ordered Cs0.5Rb0.5YO2 (P-6m2, hexagonal), in the CsRbLa2O4 lattice by r²SCAN -> softest optical mode frequency at q = 0 (negative if unstable) 35.67 cm^-1, ⟨ε_∞⟩ 3.591, isotropically averaged refractive index n(λ → ∞) 1.895, signed birefringence (n_ε − n_ω) -0.102
SrPbFeNbO6 (F-43m) by LDA+SOC (remark: not the ground state) -> theoretical VBM–CBM gap 0.00 eV
LuNa3O3 (Pm-3m, cubic) by r²SCAN -> harmonic average of the effective mass of holes over crystal directions 0.726 m0
Ag2AsCl6K (R-3, rhombohedral) by r²SCAN -> average volume per atom 28.8 A^3/atom